{"compound": "monoclinic CuMg₂Cl₆ (copper magnesium chloride)", "space_group": "C2/m", "method": "r²SCAN+rVV10 shifted to the HSE06 gap", "computed onset above band gap [eV]": 0.16, "onset of direct absorption at 10 per μm [eV]": 2.50, "direct absorption at 589 nm [per μm]": 0.00, "efficiency of an ideal solar cell 0.5 μm thick by direct absorption [%]": 12.5}
{"compound": "monoclinic NbFeNiO₄F₂", "space_group": "Pm", "method": "r²SCAN+U", "net magnetic moment [μB/atom]": 0.00}
{"compound": "antifluorite Rb₂O", "method": "r²SCAN + spin-orbit coupling", "valence spin splitting [meV]": 0.00, "valence spin splitting coefficient α [eV Å]": 0.00, "conduction spin splitting [meV]": 0.00, "conduction spin splitting coefficient α [eV Å]": 0.00}
{"compound": "orthorhombic SrMg₄Cu intermetallic", "space_group": "Pmma", "method": "DFT-r2SCAN", "reflectance (450 nm) [%]": 76, "reflectance (550 nm) [%]": 77, "reflectance (633 nm) [%]": 73, "reflectance (650 nm) [%]": 73}
{"compound": "monoclinic Rb₃PuBr₆ (rubidium plutonium bromide)", "space_group": "P2₁/c", "method": "r²SCAN+U", "band centre from the valence band top (filled shells, Br 4p) [eV]": -1.89}
{"compound": "orthorhombic Y₂Sn intermetallic", "space_group": "Pnma", "method": "DFT-r2SCAN", "resistivity times mean free path along worst axis [×10⁻¹⁶ Ω m²]": 105}
{"compound": "monoclinic Sr₂CePuO₆ (strontium cerium plutonium oxide)", "space_group": "P2₁/c", "method": "DFT-HSE06", "computed least direct gap [eV]": 3.07}
{"compound": "triclinic C₉H₆O₈Pb₂", "space_group": "P1̄", "method": "r²SCAN+rVV10 shifted to the HSE06 gap", "onset of direct absorption at 1 per μm [eV]": 4.20, "computed onset above band gap [eV]": 0.05, "onset of direct absorption at 10 per μm [eV]": 4.45, "direct absorption at 589 nm [per μm]": 0.00, "efficiency of an ideal solar cell 0.5 μm thick by direct absorption [%]": 0.0}
{"compound": "hexagonal LaRu₃B₂ (lanthanum ruthenium boride)", "space_group": "P6/mmm", "method": "DFT-r2SCAN", "states at the Fermi level per eV per atom of its element (La 5d)": 0.20, "states at the Fermi level per eV per atom of its element (La 4f)": 0.091, "states at the Fermi level per eV per atom of its element (Ru 4d)": 0.98, "states at the Fermi level per eV per atom of its element (B 2p)": 0.16}
{"compound": "trigonal RaGaSnH (radium gallium tin hydride)", "space_group": "P3m1", "method": "r²SCAN+rVV10", "volume [Å³/atom]": 25.3}
{"compound": "FeInZrSe3", "space_group": "Cmcm", "method": "DFT-r2SCAN", "field gradient Vzz (Zr) [×10²¹ V/m²]": 1.69, "field gradient's asymmetry (Zr)": 0.08, "quadrupole coupling size (Zr) [MHz]": 7.18, "highest NQR line (Zr) [MHz]": 2.15}
{"compound": "monoclinic CsTlCoBr₄ (cesium thallium cobalt bromide)", "space_group": "P2₁/m", "method": "r²SCAN+U+rVV10 shifted to the HSE06 gap", "onset of direct absorption at 1 per μm [eV]": 3.86, "computed onset above band gap [eV]": 0.21, "onset of direct absorption at 10 per μm [eV]": 4.76, "direct absorption at 589 nm [per μm]": 0.00, "efficiency of an ideal solar cell 0.5 μm thick by direct absorption [%]": 0.2}
{"compound": "orthorhombic HfTaGa intermetallic", "space_group": "Ima2", "method": "DFT-r2SCAN", "remark": "metallic, and in good metals electrons carry most of the heat", "electronic thermal conductivity by Wiedemann Franz at 300 K [W/(m K)]": 21, "bulk over shear modulus": 1.53, "longitudinal sound speed [km/s]": 4.80, "transverse sound speed [km/s]": 2.84, "mean sound speed [km/s]": 3.14, "Debye temperature [K]": 357, "minimum lattice thermal conductivity [W/(m K)]": 0.85}
{"compound": "tetragonal Ta₃Fe₂Ru intermetallic", "space_group": "P4/mmm", "method": "DFT-r2SCAN", "states at the Fermi level per eV per atom of its element (Ta 5d)": 0.61, "states at the Fermi level per eV per atom of its element (Fe 3d)": 0.45, "states at the Fermi level per eV per atom of its element (Ru 4d)": 0.32}
{"compound": "monoclinic Rb₂Na₂ThS₄ (rubidium sodium thorium sulfide)", "space_group": "C2/m", "method": "r²SCAN + spin-orbit coupling", "valence spin splitting [meV]": 0.00, "valence spin splitting coefficient α [eV Å]": 0.00, "conduction spin splitting [meV]": 0.00, "conduction spin splitting coefficient α [eV Å]": 0.00}
{"compound": "trigonal V₃W₂Cr₄ intermetallic", "space_group": "P3̄m1", "method": "DFT-r2SCAN", "formation energy [eV/atom]": 0.04}
{"compound": "monoclinic K₂LaPmTe₄ (potassium lanthanum promethium telluride)", "space_group": "P2/m", "method": "r²SCAN+rVV10", "formation energy [eV/atom]": -1.71}
{"compound": "RhPdAgSn", "space_group": "F-43m", "method": "DFT-HSE06", "computed band gap [eV]": 0.00}
{"compound": "Tl3Mg2SnF9", "space_group": "P-3m1", "method": "r²SCAN + spin-orbit coupling", "valence spin splitting [meV]": 0.00, "valence spin splitting coefficient α [eV Å]": 0.00, "conduction spin splitting [meV]": 0.00, "conduction spin splitting coefficient α [eV Å]": 0.00}
{"compound": "hexagonal TiRhIr intermetallic", "space_group": "P6₃/mmc", "method": "DFT-r2SCAN", "resistivity times mean free path along worst axis [×10⁻¹⁶ Ω m²]": 18.5}
{"compound": "tetragonal Ti₂CrPt₉ intermetallic", "space_group": "P4/mmm", "method": "DFT-r2SCAN", "magnetisation [T]": 0.22, "spin polarisation at Fermi level [%]": 33}
{"compound": "BaAl2Sn2", "space_group": "P4/nmm", "method": "DFT-r2SCAN", "interband ε2 (3 eV)": 18, "interband ε2 (5 eV)": 4.6}
{"compound": "tetragonal Ti₂TaCo intermetallic", "space_group": "P4/mmm", "method": "DFT-r2SCAN", "reflectance (450 nm) [%]": 53, "reflectance (550 nm) [%]": 54, "reflectance (633 nm) [%]": 57, "reflectance (650 nm) [%]": 57}
{"compound": "monoclinic Na₃NpO₄(OH)₂·2H₂O", "space_group": "P2₁/c", "method": "DFT-r2SCAN", "hole mass (along b) [m_e]": 4.3, "hole mass (at 11° from the normal to the ab plane) [m_e]": 5.0, "hole mass (at 11° from a) [m_e]": 11}
{"compound": "MoPd6Au", "space_group": "P4/mmm", "method": "DFT-r2SCAN", "field gradient Vzz (Mo) [×10²¹ V/m²]": 1.88, "field gradient's asymmetry (Mo)": 0.00, "quadrupole coupling size (Mo) [MHz]": 1.00, "highest NQR line (Mo) [MHz]": 0.300}
{"compound": "tetragonal BaLaTi₂O₆ (barium lanthanum titanium oxide)", "space_group": "P4/mmm", "method": "r²SCAN+U", "formation energy [eV/atom]": -3.50}
{"compound": "monoclinic Tl₂Mn₂InSe₆ (thallium manganese indium selenide)", "space_group": "C2/m", "method": "r²SCAN+rVV10", "nearest neighbours (Mn–Se) [Å]": 2.55, "nearest neighbours (In–Se) [Å]": 2.75, "nearest neighbours (Tl–Se) [Å]": 3.14}
{"compound": "CaSc2Te4", "space_group": "Cmcm", "method": "r²SCAN+rVV10", "mean Bader basin volume (Ca) [Å³]": 15.1, "mean Bader basin volume (Sc) [Å³]": 11.8, "mean Bader basin volume (Te) [Å³]": 42.1}
{"compound": "tetragonal La₅PdSe₄ (lanthanum palladium selenide)", "space_group": "I4/mmm", "method": "r²SCAN+rVV10", "resistivity times mean free path along worst axis [×10⁻¹⁶ Ω m²]": 56.3}
{"compound": "monoclinic RuK₂Cl₄F₂", "space_group": "C2/m", "method": "r²SCAN shifted to the HSE06 gap", "computed onset above band gap [eV]": 0.62, "onset of direct absorption at 10 per μm [eV]": 3.30, "direct absorption at 589 nm [per μm]": 0.00, "efficiency of an ideal solar cell 0.5 μm thick by direct absorption [%]": 3.7}
{"compound": "Y5Rh4Ge10", "space_group": "P4/mbm", "method": "DFT-r2SCAN", "mean Bader basin volume (Y) [Å³]": 15.5, "mean Bader basin volume (Rh) [Å³]": 20.2, "mean Bader basin volume (Ge) [Å³]": 20.4}
{"compound": "wurtzite CuI", "space_group": "P63mc", "method": "r²SCAN+rVV10", "mean Bader basin volume (Cu) [Å³]": 16.4, "mean Bader basin volume (I) [Å³]": 37.1}